| Crystal | Case | Method | Chlorine–tungsten–oxygen angle [deg] | Nitrogen–tungsten–oxygen angle [deg] |
|---|---|---|---|---|
| gaseous WOCl4(py)⁻ | doublet, anion of: tetrachlorooxo(pyridine)tungsten | ωB97X-D3(BJ) | 100 | 180 |